formula; space group; case; method; remark; result
double perovskite Sc2MnNiO6; -; -; DFT-PBEsol; not the ground state; volume 9.6 Å³ per atom
Ti3Pt3Ge2Si; Imm2; -; DFT-PBEsol; -; "hole mass (harmonic mean over directions) 0.683 m_e; shear modulus (Hill average) 67.38 GPa; Young's modulus (Hill average) 178.7 GPa; Poisson's ratio (Hill average) 0.326; longitudinal speed of sound in a polycrystal 5.170 km/s"
TaCrB4; P6/mmm; -; DFT (r2SCAN); -; "density of states within about 0.4 eV of the Fermi level 0.237 states/eV per atom; spin polarisation near the Fermi level 30.35 %; largest spin moment on one atom 2.530 μB"
BaIr2Sn2; P4/nmm; (100) surface, 6.8 Å film; optB88-vdW; doubtful: it includes the strain energy of another functional's geometry; surface energy 0.86 J/m²